With PET-MAD-S 1.6+D3(BJ) (machine-learned potential), we obtain for zinc-blende indium phosphide (at 1.5 gigapascals) a κl,avg (300 K) of 66.58 W/m-K and a mean κ_lat of the monoisotopic crystal at room temperature of 67.29 W/m-K. As measured, InP (cubic, F-43m) at ambient pressure has a thermal conductivity of 68 W/(m K) (300 K).